Task: estimate the r2SCAN+SOC result for LuAg4 [I4/m] (remark: doubtful: it includes the strain energy of another functional's geometry).
Answer: formation energy per atom -0.21 eV/atom

Task: estimate the DFT-r2SCAN result for the (10-10) surface of RhPdAs [P-62m] (5.6 Å film).
Answer: mean nearest-neighbour (NN) spacing 2.426 angstrom, slab thickness d between the centres of the outermost atoms 4.088 angstrom and shortest nearest-neighbor distance 2.356 angstrom

Task: estimate the DFT-r2SCAN result for triclinic Li₃AgHg₂Si₂Se₈ [P1] (remark: doubtful: it includes the strain energy of another functional's geometry).
Answer: formation energy per atom -0.72 eV/atom

Q: What does rev-vdW-DF2 give for orthorhombic La-Pd compound La₃Pd [Pnma]?
A: The mean density of states in a window of roughly ±0.4 eV centred on EF is 1.186 states/eV per atom.

Task: estimate the PET-MAD-S 1.6 (machine-learned potential) result for Cs_{Fr} in cubic Fr₂AgAsBr₆ [Fm-3m] (1-in-8 replacement).
Answer: substitution energy -0.03 eV

Q: What does DFT-PBEsol give for the (0 1 0) face of orthorhombic BaSi (barium silicide) [Pnma] (4.1 Å thin film)?
A: The mean density of states in a window of roughly ±0.2 eV centred on EF is 0.985 states/eV per atom.

Task: estimate the DFT-PBEsol result for hexagonal CdSnS₂ (cadmium tin sulfide) [P6₃mc].
Answer: volume per atom 25.4 Å³ per atom

Task: estimate the DFT-HSE06 result for the (1 0 0) face of tetragonal Sc-Rh-Au compound ScRhAu₂ [I4/mmm] (3.9 Å thin film) (remark: doubtful: it includes the strain energy of another functional's geometry).
Answer: E_surf 1.47 J/m2